DFT results

At the MS2 level, V$_{\mathrm{Si}}^{0}$ (next to 3 Ge and 1 Si) in ordered Si$_{0.5}$Ge$_{0.5}$ (space group Pmc2$_{1}$, No. 26) (24-atom cell, Ge-rich) (remark: doubtful: it includes the strain energy of another functional's geometry) shows a formation energy of 3.53 eV.